Computed values

bond scission of adsorbed CH₃C(CH₃)C(CH₃)CH₃ that gives CH₃C(CH₂)C(CH₃)CH₃* and H* on ruthenium (101̄5) | rev-vdW-DF2 (remark: not checked against measurements) | ΔE_rxn (species adsorbed separately) -0.59 eV
the reaction Mo(C2H5)F4* → Mo(C2H4)F4* + H* on Mo(110) | r2SCAN+rVV10//rev-vdW-DF2 (remark: this method puts whole depositions too far uphill) | ΔE_rxn (species adsorbed separately) -0.91 eV